Calculated properties

Hf4GaC2N (P63/mmc), no spin by r2SCAN -> density 12.15 g/cc, total density of states (TDOS) at E_F 0.317 per eV per atom